DFT results

slab of Si(110) whose top-layer atoms are each capped with one H, etch step (*Si)(*SiH)2SiH + HBr(g) → (*SiH)2SiHBr + *SiH (HBr breaking the Si-Si back bond), supercell cross-section 1.25 nm² by RPBE//r²SCAN+rVV10 (remark: not checked against measurements) => adsorption energy before reaction (negative if bound) 0.05 eV, reaction energy (from the separated reactants to the product) 0.02 eV
amorphous SiO2 with 4.1 × 10¹⁴ Si-CH3 groups/cm², etch step (*O)2Si(CH3)2 + H2O(g) → (*O)Si(CH3)2(OH) + *OH (H2O breaking the Si-O back bond), reacting Si: initial d(Si-O) = 1.64, 1.65 Å, d(Si-C) = 1.84, 1.85 Å, 1.64 Å bond broken, 1.45 nm² supercell by rev-vdW-DF2//r²SCAN+rVV10 (remark: not checked against measurements; one patch of a glass that a learned potential made; one site of one small amorphous model) => adsorption energy before reaction (negative if bound) -0.40 eV, reaction energy (from the separated reactants to the product, at the best site found) -0.86 eV